First-principles data

melt-quenched amorphous SiZrLaPOx (Si:Zr:La:P = 53:21:14:12) by r²SCAN+rVV10 (remark: a learned potential made the glass) -> vibrational specific heat (harmonic, T = 500 K) 0.688 kJ/(kg K), vibrational specific heat (harmonic, T = 600 K) 0.726 kJ/(kg K)
melt-quenched amorphous Si-Al-O-N (cation ratio Si:Al = 63:37, N/(N+O) = 0.37) by r²SCAN+rVV10 (remark: a learned potential made the glass; this method failed its lab check; its conductivities tend to be low) -> κ at 300 K in the Allen-Feldman model 1.23 W m⁻¹ K⁻¹, thermal diffusivity at 300 K 0.570 mm²/s